First-principles data

formula  space group  theory  result
ZrCr5P3  #11  r2SCAN meta-GGA  elastic constant (C44) 122 GPa; elastic constant (C55) 112 GPa; elastic constant (C66) 108 GPa; elastic constant (C15) -2.5 GPa; elastic constant (C25) 5.9 GPa; elastic constant (C35) -4.3 GPa
Ba2AgZn3Ga4  P-4m2  r2SCAN meta-GGA  states at the Fermi level 0.50 per eV per atom